First-principles data

Sr3Ti2ZrO9 (P-3m1, trigonal) / HSE06 hybrid DFT / energy of formation -3.31 eV/atom
TiAuGa (F-43m, cubic) / GGA-PBEsol / energy of formation -0.43 eV/atom
Cd3Zn3S4Te2 (P3m1, trigonal) / r2SCAN meta-GGA / energy of formation -0.75 eV/atom
La2Cr2O3Se2 (I4/mmm, tetragonal) / GGA-PBEsol (remark: not the ground state) / energy of formation -2.06 eV/atom